DFT results

Within PBEsol ΔSCF on r2SCAN+rVV10 geometries, a C atom (bonded to H, C and N; 0.5 Å below the adsorbate-free surface's top heavy atom) of intact adsorbed imidazole on amorphous HfO2 with 6.7 OH groups/nm² (coverage 0.84 per nm²) (remark: not checked against measurements; one small patch, and a learned potential made the glass) is found to have a core-level C 1s binding-energy shift (relative to C bonded to H, C and N in gaseous imidazole, 1.37 and 1.37 Å from its heavy neighbours) of -0.85 eV.

A C atom (in C12H34N4Zr; bonded to 3 H and C; 5.1 Å above the adsorbate-free surface's top heavy atom) of reacted Zr(NEtMe)4 (turned into C12H34N4Zr (with H2 from the slab, on O)) on amorphous SiO2 with 4.1 OH groups/nm² (coverage 0.69 per nm²) was studied in r2SCAN ΔSCF on r2SCAN+rVV10 geometries (remark: not checked against measurements; one small patch, and a learned potential made the glass; the surface is metastable, as it has a lower form; other products may be lower), where its core-level C 1s binding-energy shift (relative to C bonded to 3 H and C in gaseous Zr(NEtMe)4) equals 1.30 eV, its initial-state part of the C 1s shift (relative to C bonded to 3 H and C in gaseous Zr(NEtMe)4) equals 1.78 eV and its final-state (screening) part of the C 1s shift (relative to C bonded to 3 H and C in gaseous Zr(NEtMe)4) equals -0.48 eV.

A C atom (bonded to 4 Si at 1.74 to 1.84 Å; 2.2 Å from the defect's centre; 1.8 Å into the 4H-SiC from the interface at the Si face (0001) of 4H-SiC) at a C dangling bond (backed by three Si, a C adatom over a second-layer C) (charge 0; spin moment 1 μB; 0.4 Å into the amorphous SiO2 from the interface at the Si face (0001) of 4H-SiC) in a stack of model 2 of SiO2 on polar 4H-SiC surfaces was studied in HSE06 ΔSCF (remark: atoms' shifts narrowly missed their lab check; one small model of the interface; the mean of any spin-split line), where its ΔBE(C 1s) vs. the interior average of defect-free 4H-SiC equals -1.12 eV.

A C atom (in C6MoO6; bonded to O and Mo; 2.2 Å above the adsorbate-free surface's top heavy atom; one of 4 alike) of reacted Mo(CO)6 (turned into C6H2MoNO6 (with NH2 from the slab, on Si)) on a-Si3N4 with 4.3 NH2/nm² and 4.3 NH/nm² (coverage 0.86 per nm²) was studied in PBEsol ΔSCF on r2SCAN+rVV10 geometries (remark: not checked against measurements; one small patch, and a learned potential made the glass; the surface is metastable, as it has a lower form; other products may be lower), where its core-level C 1s binding-energy shift (relative to C bonded to O and Mo in gaseous hexacarbonylmolybdenum) equals -2.66 eV.

Within r2SCAN ΔSCF on r2SCAN+rVV10 geometries, a C atom (in CH3; bonded to 3 H, and to Ga of the surface) of reacted InMe3 (split into CH3In (on Ga and N), CH3 (on N) and CH3 (on Ga)) on bare GaN(10-10) (coverage 1.01 per nm²) (remark: not checked against measurements; other products may be lower) is found to have a C 1s core-level shift (CLS) referenced to C with 3 H and one In as bonded neighbors in the free TMIn molecule of -1.09 eV, an initial-state part of the C 1s shift (relative to C bonded to 3 H and In in gaseous InMe3) of 0.28 eV and a final-state (screening) part of the C 1s shift (relative to C bonded to 3 H and In in gaseous InMe3) of -1.37 eV.

Within r2SCAN ΔSCF on r2SCAN+rVV10 geometries, a C atom (in CH3; bonded to 3 H, and to 3 Ru of the surface) of the adsorbed product of the step GaMe3 → GaMe2* + Me* on bare Ru(0001) (coverage 0.99 per nm²) (remark: not checked against measurements; the product may have lower forms) is found to have a C 1s core-level shift relative to C bonded to 3 H and Ga in gas-phase GaMe3, with the work function of the adsorbate-free surface added of -0.41 eV, an initial-state part of the C 1s shift (relative to C bonded to 3 H and Ga in gaseous GaMe3, after adding the adsorbate-free surface's work function) of 2.67 eV and a final-state (screening) part of the C 1s shift (relative to C bonded to 3 H and Ga in gaseous GaMe3, after adding the adsorbate-free surface's work function) of -3.08 eV.

A C atom (in C2H6AlO3; bonded to 2 H, O and Al) of the adsorbed product of the step O-AlMe2* + O3 → O-AlMe(CH2-OOOH)* (earlier: AlMe3 monomer binds at O-H and loses Me as CH4) on hydroxylated (0001) surface of α-Al2O3 with a bridging OH density of 15.3 nm⁻² (coverage 0.73 per nm²) was studied in r2SCAN ΔSCF on r2SCAN+rVV10 geometries (remark: not checked against measurements; the product may have lower forms), where its C 1s XPS chemical shift vs. gas-phase Al(CH3)3 (its C bonded to 3 H and Al) equals -0.60 eV, its C 1s XPS binding energy shift due to initial-state effects, relative to C attached to 3 H and Al in trimethylaluminum (TMA) vapor equals 0.40 eV and its final-state (screening) part of the C 1s shift (relative to C bonded to 3 H and Al in gaseous AlMe3) equals -1.00 eV.

Ti on C's site in C (Fd-3m) (charge 0, atom: C with 4 C at 1.53 to 1.58 Å and 1 Ti at 2.54 Å, 2.5 Å from the defect) was studied in HSE06 ΔSCF on r2SCAN geometries (remark: such values missed their lab check), where its C 1s BE shift vs. pristine crystal equals 0.53 eV.

A C atom (bonded to H, 2 C and Ru; one of 5 alike) of intact adsorbed RuCpEt(CO)2 on bare Mo(110) (coverage 0.89 per nm²) was studied in RPBE ΔSCF on r2SCAN+rVV10 geometries (remark: not checked against measurements), where its core-level C 1s binding-energy shift (relative to C bonded to H, 2 C and Ru in gaseous RuCpEt(CO)2, after adding the adsorbate-free surface's work function) equals -1.49 eV.

A C atom (in C9H15Pt; bonded to 3 C and Pt) of the adsorbed product of the step Pt(MeCp)Me3 → C9H15Pt* + H* (Pt(MeCp)Me3 dissociates at a C-H bond of the ring's methyl) on bare (111)-oriented iridium surface (coverage 0.98 per nm²) was studied in RPBE ΔSCF on r2SCAN+rVV10 geometries (remark: not checked against measurements; the product may have lower forms), where its core-level C 1s binding-energy shift (relative to C bonded to 3 C and Pt in gaseous Pt(MeCp)Me3, after adding the adsorbate-free surface's work function) equals -0.08 eV.

Within r2SCAN ΔSCF on r2SCAN+rVV10 geometries, a C atom (in C2H5Zn; bonded to 2 H, C and Zn) of reacted ZnEt2 (split into C2H5Zn (on Ge) and C2H5 (on Si)) on Si0.5Ge0.5(100)-(2×1), with one H on each dimer atom (coverage 0.82 per nm²) (remark: not checked against measurements; one random arrangement of the alloy; other products may be lower; a charge-transfer final state, so the main line may lie higher) is found to have a core-level C 1s binding-energy shift (relative to C bonded to 2 H, C and Zn in gaseous ZnEt2) of -0.87 eV and a final-state (screening) part of the C 1s shift (relative to C bonded to 2 H, C and Zn in gaseous ZnEt2) of -1.54 eV.

Within RPBE ΔSCF on r2SCAN+rVV10 geometries, a C atom (bonded to N and 2 C) of intact adsorbed aniline on clean (010)-oriented NiSi surface (Pnma convention, b shorter than a and c) (coverage 0.89 per nm²) (remark: not checked against measurements; the thin slab distorts; the surface is metastable, as it has a lower form) is found to have a core-level C 1s binding-energy shift (relative to C bonded to N and 2 C in gaseous aniline, after adding the adsorbate-free surface's work function) of -1.13 eV.

A C atom (bonded to 3 H and C; one of 3 alike) of intact adsorbed GaEt3 on bare TiN(100) (coverage 0.86 per nm²) was studied in PBEsol ΔSCF on r2SCAN+rVV10 geometries (remark: not checked against measurements; the hole is probably overscreened in this small cell), where its C 1s binding energy plus adsorbate-free surface work function, minus the 1s binding energy of C bonded to 3 H and C in gaseous triethylgallium equals -1.84 eV.

Within HSE06 ΔSCF on r2SCAN+rVV10 geometries, a C atom (in C3H9Si; bonded to 3 H and Si; C-Si 1.86 Å; one of 2 alike) of the adsorbed product of the step SiMe3(NMe2) → SiMe3* + NMe2* on C-type (bixbyite) In2O3(111) without adsorbates (coverage 0.56 per nm²) (remark: not checked against measurements; the product may have lower forms) is found to have a C 1s core-level shift (CLS) from the C site with 3 H and one Si as nearest neighbors in an isolated DMATMS molecule of -0.62 eV.

Within PBEsol ΔSCF on r2SCAN geometries, C(i)–O(i) in silicon-I (charge 0, atom: C with 3 Si at 1.76 to 1.78 Å, part of the defect) (remark: such values missed their lab check; one k-point can split like atoms by about 0.3 eV) is found to have a C 1s XPS chemical shift vs. C on the Si site (q = 0) of -2.51 eV.

Within r2SCAN ΔSCF on r2SCAN+rVV10 geometries, a C atom (bonded to 2 H, O and C) of intact adsorbed EtOH on bare (110)-oriented tungsten surface (coverage 0.88 per nm²) (remark: not checked against measurements) is found to have a core-level C 1s binding-energy shift (relative to C bonded to 2 H, O and C in gaseous EtOH, after adding the adsorbate-free surface's work function) of -0.63 eV, an initial-state part of the C 1s shift (relative to C bonded to 2 H, O and C in gaseous EtOH, after adding the adsorbate-free surface's work function) of 1.83 eV and a final-state (screening) part of the C 1s shift (relative to C bonded to 2 H, O and C in gaseous EtOH, after adding the adsorbate-free surface's work function) of -2.46 eV.